Within r2SCAN, an O atom (bonded to 1 In, 1 Ga and 1 Zn at 1.83 to 2.30 Å) in amorphous InGaZnO4 with a low mass density of 5.24 g cm⁻³ (undefected host, quenched structure no. 5) (remark: such values missed their lab check; a learned potential made the glass) is found to have a ¹⁷O quadrupolar coupling constant C_Q of 4.46 MHz and a quadrupolar asymmetry parameter η_Q of 0.30.